First-principles data

We ran r2SCAN on AuCu6Rh [P4/mmm] and found that its intraband plasma frequency is 5.29 eV, its v_F,rms is 5.72 ×10⁵ m/s, its product of resistivity and mean free path is 10.9 ×10⁻¹⁶ Ω m², its lowest Drude plasma frequency is 5.20 eV, its maximum Drude plasma frequency is 5.46 eV and its ρ_0λ along the best axis is 10.0 ×10⁻¹⁶ Ω m².

When Co2RuIr [I-4m2] is calculated with r2SCAN, the modulus of the Co atomic spin moment with SO coupling is 1.85 μB, the modulus of the Ru atomic spin moment with SO coupling is 0.49 μB and the net spin moment μ_S from a spin-orbit calculation is 4.09 μB per formula unit.

We ran r2SCAN on V10Si6C [P-31m] and found that its principal EFG component V_zz at the Si site is -3.64 ×10²¹ V/m², its EFG asymmetry parameter η at the Si site is 0.97, its principal EFG component V_zz at the C site is -0.44 ×10²¹ V/m² and its EFG asymmetry parameter η at the C site is 0.00.

When C8H13NO6 [P2_1] is calculated with r²SCAN+rVV10, the modulus of elasticity in shear is 7.3 GPa, the modulus of elasticity is 19.1 GPa, the Poisson's coefficient ν is 0.31, the theoretical density is 1.68 g cm⁻³, the bulk modulus (K) is 15.9 GPa and the universal elastic anisotropy index is 1.3.

When Cu2Pt5Mn [I4/mmm] is calculated with r2SCAN, the magnetic moment per atom is 0.68 μB/atom.

We ran r²SCAN+rVV10 on C13H12Br2N2OZn [P-1] and found that its average net Bader charge per N atom is -0.98 e, its average net Bader charge per H atom is 0.09 e, its average net Bader charge per Zn atom is 1.13 e, its average net Bader charge per C atom is 0.13 e, its average net Bader charge per O atom is -0.65 e and its average net Bader charge per Br atom is -0.62 e.

When Ta2TiZnBa4O12 [P4/mmm] is calculated with r2SCAN, the conduction-band effective mass parallel to the ab plane is 0.43 mₑ.

When Ga3SrBa3 [P6_3/mmc] is calculated with r2SCAN, the mean atomic volume is 34.7 A^3/atom.